Computed values

| Compound | Space group | Functional | Result |
|---|---|---|---|
| YTe2S | Cmcm | r²SCAN+rVV10 | plasma frequency along b 0.31 eV; plasma frequency along c 8.48 eV; highest plasma frequency of any direction 8.48 eV |
| Mg2SbN | P2/m | r2SCAN | plasma frequency along b 7.41 eV; plasma frequency along c 2.86 eV |